Benchmark for half-Heusler LiInGe

Lattice constant a
- calculated, r²SCAN: 6.312 Å
- calculated, PBEsol: 6.289 Å
- experiment: 6.304 Å (MgAgAs type)